With B2GP-PLYP-D3(BJ)//ωB97X-D3(BJ), we obtain for the gas-phase dissociative ionization e⁻ + TiMeCl → TiMe + Cl⁺ + 2 e⁻ (remark: not checked against measurements) a 0 K thermochemical threshold energy of 17.87 eV. Calculations on the gas-phase ion-pair formation e⁻ + ZnEt(NCO) → ZnEt⁺ + NCO⁻ + e⁻ with ωB97M-V//ωB97X-D3(BJ) (remark: not checked against measurements) yield a 0 K thermochemical threshold energy of 8.04 eV. With r2SCAN-D4//ωB97X-D3(BJ), we obtain for the gas-phase dissociative electron attachment e⁻ + MgH(OMe) → MgH + OCH3⁻ (remark: not checked against measurements) a 0 K thermochemical threshold energy of 2.48 eV. With r2SCAN-D4//ωB97X-D3(BJ), we obtain for the gas-phase ion-pair formation e⁻ + Co(allyl)(CO)2 → Co(allyl)(CO)⁻ + CO⁺ + e⁻ (remark: not checked against measurements; the double hybrid and the other functionals disagree) a 0 K thermochemical threshold energy of 14.73 eV. With CCSD(T)//ωB97X-D3(BJ), we obtain for the gas-phase dissociative electron attachment e⁻ + SbH2Br → SbH2⁻ + Br (remark: not checked against measurements) a 0 K thermochemical threshold energy of 1.30 eV. Calculations on dissociative ionization of gas-phase SbI₂ by electron impact to give SbI⁺ + I + 2e⁻ with B2GP-PLYP-D3(BJ)//ωB97X-D3(BJ) (remark: not checked against measurements) yield a 0 K thermochemical threshold energy of 9.99 eV. With B2GP-PLYP-D3(BJ)//ωB97X-D3(BJ), we obtain for dissociative ionization of gaseous Ga(O₂CH)₂ by electron impact to give Ga(O₂CH), rearranged O₂CH⁺ and 2 outgoing electrons (remark: not checked against measurements) a 0 K thermochemical threshold energy of 9.88 eV. With r2SCAN-D4//ωB97X-D3(BJ), we obtain for the gas-phase ion-pair formation e⁻ + ZnCpEt → ZnEt⁺ + Cp⁻ + e⁻ (remark: not checked against measurements) a 0 K thermochemical threshold energy of 8.29 eV.